DFT results

r2SCAN-D4/SMD//B3LYP-D4 with 12 explicit outer waters run on aqueous complexation of [VO(OH)3] by C3H4O4 to produce [VO(C3H2O4)(OH)(H2O)2], ligand, in any protonation state: malonate (remark: not checked against measurements, and ωB97M-V/SMD's mean absolute error on binding constants is 1.8 log units) finished: decadic logarithm of Keq at 25 °C = 1.8